Calculations on an S atom (bonded to 2 H, and to Si of the surface) of intact adsorbed H2S on clean Si(100)-p(2×2) surface with asymmetric dimers (coverage = 0.85/nm2) with r²SCAN on r²SCAN+rVV10 geometries (remark: at best metastable, as a reacted form is lower) yield a Bader effective charge of sulfur in the ground state of -0.15 e, a S Bader charge (core-hole state, incl. hole charge) of -0.20 e and a Bader electron gain ΔN of the adsorbate in response to core ionization (overestimates the transferred charge) of 0.53. Calculations on an S atom (in Cl2HHfS; bonded to H and Hf; accepting an H bond from O) of the adsorbed product of the step O-HfCl3* + H2S → O-HfCl2(SH)* + HCl (earlier: HfCl4 binds at O-H and loses Cl as HCl) on α-cristobalite SiO2(101) surface with 4.9 single silanol groups per nm² (coverage = 0.61/nm2) with r²SCAN on r²SCAN+rVV10 geometries (remark: the product may have lower forms) yield a Bader effective charge of sulfur in the ground state of -0.49 e, a S Bader charge (core-hole state, incl. hole charge) of -0.27 e and a Bader electron gain ΔN of the adsorbate in response to core ionization (overestimates the transferred charge) of 0.16. Calculations on an S atom (bonded to 3 Ru of the surface) of reacted H2S (split into S (on Ru) and 2 × H (on Ru)) on clean Ru(0001) surface (coverage = 0.99/nm2) with r²SCAN on r²SCAN+rVV10 geometries (remark: other products may be lower) yield a Bader effective charge of sulfur in the ground state of -0.42 e, a S Bader charge (core-hole state, incl. hole charge) of -0.42 e and a Bader electron gain ΔN of the adsorbate in response to core ionization (overestimates the transferred charge) of 0.99. With r²SCAN on r²SCAN+rVV10 geometries, we obtain for an S atom (bonded to H and C, and to Al of the surface) of intact adsorbed MeSH on clean (0001) face of Al2O3 in the alpha phase (coverage = 0.73/nm2) a Bader effective charge of sulfur in the ground state of -0.13 e, a S Bader charge (core-hole state, incl. hole charge) of -0.11 e and a Bader electron gain ΔN of the adsorbate in response to core ionization (overestimates the transferred charge) of 0.15.